Computed values

MoHf₂O₆ in C2/m by MS0 -> net magnetization 0.22 Bohr magnetons per atom
K2VCl3F in Immm, (010) surface, 9.8 Å film by r²SCAN+rVV10 (remark: not the ground state) -> net magnetization 0.43 Bohr magnetons per atom
V₂NiCuO₇ in Cc by r²SCAN+rVV10 -> net magnetization 0.27 Bohr magnetons per atom
Pd₂GdSi₂ in Fmmm by GGA-PBEsol -> net magnetization 1.41 Bohr magnetons per atom
RuPu in Pm-3m by r²SCAN (remark: doubtful) -> net magnetization 2.17 Bohr magnetons per atom
CrInCs₂I₆ in Fm-3m, (110) facet, d_slab = 16.6 Å by GGA-PBEsol (remark: not the ground state) -> net magnetization 0.30 Bohr magnetons per atom
VMg₂I₆ in C2/m by HSE12 -> net magnetization 0.33 Bohr magnetons per atom
Co₅FeZr₆ in Cmmm by HISS -> net magnetization 0.42 Bohr magnetons per atom
FeCuSr₂O₃S in P4/nmm, (100) facet, d_slab = 7.7 Å by r²SCAN (remark: doubtful: a reported test of magnetic order or of stability may not show what is said of it) -> net magnetization 0.62 Bohr magnetons per atom
MnCo4Ni4 in I4/mmm, (100) surface, 14.8 Å film by r²SCAN -> net magnetization 1.53 Bohr magnetons per atom
RbMnVBr6 in P312 by r²SCAN -> net magnetization 0.78 Bohr magnetons per atom
Co2Pd3Ni4 in C2/m, (001) surface, 5.5 Å film by GGA-PBEsol -> net magnetization 0.87 Bohr magnetons per atom
Fe3PtNi3 in I4mm by HSE -> net magnetization 1.76 Bohr magnetons per atom
Fe₂UCSi in Cmcm by r²SCAN (remark: doubtful) -> net magnetization 0.14 Bohr magnetons per atom
Pb₂SnFeO₆ in R3 by r²SCAN -> net magnetization 0.40 Bohr magnetons per atom
IrRb₄O₄ in I4/m, (100) facet, d_slab = 16.3 Å by HLE16 (remark: not the ground state) -> net magnetization 0.33 Bohr magnetons per atom